Computed values

rhodium copper hydride (RhCuH2) (P-4m2, No. 115) by DFT (r2SCAN) => volumetric mass density 8.51 g cm⁻³, decomposition energy ΔE_d (compound minus competing phases) 33 meV per atom, energy of cohesion 3.49 eV/atom, DOS at the Fermi level 0.18 per eV per atom
potassium sodium silver chloride (KNaAg2Cl4) (P4/mmm, No. 123) by DFT (r2SCAN) => volumetric mass density 3.68 g cm⁻³, decomposition energy ΔE_d (compound minus competing phases) 56 meV per atom, energy of cohesion 2.96 eV/atom